Calculated properties

## HfIn2S3 (space group P2_1/m), wavelength: 487, thickness: 500, diameter: 5, bias: 0, gap: HSE06, bands: semilocal, shift: 0.41
HSE06, with r2SCAN's spin-orbit correction and a shift set by hand results
remark: with an input set by hand
computed band gap in the photodiode: 0.81 eV

## Mg2CdTeSe2 (space group Cmc21)
r2SCAN+rVV10 results
shear modulus: 15 GPa
Young's modulus: 40 GPa